DFT results

| Formula | System | Theory | Remark | Activation energy with respect to the adsorbed reactant [eV] | ETS relative to separated reactants [eV] | Activation energy of the reverse reaction starting from the adsorbed products [eV] | Energetic span of the reaction path, desorption included (largest rise from any state to a later one) [eV] |
|---|---|---|---|---|---|---|---|
| SiO2(101) surface (α-cristobalite) bearing 4.9 OH/nm² as single silanols | reaction O-WCl4* + ZnEt2 → O-WEtCl3* + ZnEtCl (ligand swap with a co-reactant; following O-H* + WCl5 → O-WCl4* + HCl; the grafted W is bonded to one O and one OH of the surface), A = 1.63 nm² per surface cell | r²SCAN+rVV10 | not checked against measurements | 0.23 | -0.57 | 0.97 | 0.90 |